Simulation summary

r²SCAN+rVV10 with HSE06 band edges predicts that F-43m ZnS(110) on R-3m CaCN2(01-12), fit 2 has a valence band offset (ZnS relative to CaCN2) of 0.0931 eV and a conduction band offset (ZnS relative to CaCN2) of -1.36 eV.
r²SCAN+rVV10 with HSE06 band edges predicts that Im-3m Nb(100) on Fm-3m SrS(100) (remark: this method failed a lab check: a barrier's change between two metals on one substrate) has an n-SBH of 0.302 eV and a p-SBH of 3.11 eV.
r²SCAN+rVV10 with HSE06 band edges predicts that I41/a BaWO4(101) on I-42d CuBS2(101) has a valence band offset (BaWO4 relative to CuBS2) of -2.77 eV and a conduction band offset (BaWO4 relative to CuBS2) of 0.712 eV.
r²SCAN with HSE06 band edges predicts that a Ru/BAs (001) Schottky junction (remark: this method failed a lab check: a barrier's change between two contacts on one III–V crystal; this method failed a lab check: a barrier's change between two nitrides or other such compounds on Si or Ge) has an n-SBH of 1.28 eV and a p-SBH of 0.477 eV.
r²SCAN+rVV10 gives GdNbO4 (110) (C2/c) grown on SnO2 (100) (P4_2/mnm) a work of interfacial separation of 1.39 J m-2, a minimum interfacial distance of 2.05 Å and a potential step due to the interface dipole of -2.07 eV.
r²SCAN+rVV10 with HSE06 band edges gives a MnIr (112) (P4/mmm) contact to LiBr (100) (Fm-3m), fit 3 (remark: this method failed a lab check: a barrier's change between two metals on one substrate) an n-SBH of 2.71 eV and a p-SBH of 3.42 eV.
r²SCAN+rVV10 predicts that P63/mmc Ho(10-11) on P63/m Si3N4(10-10) has a minimum interfacial distance of 2.24 Å and a potential step due to the interface dipole of -1.49 eV.
DFT (r2SCAN) predicts that CdIn3GeN5 (P2_1) has an elastic modulus (E) of 162 GPa.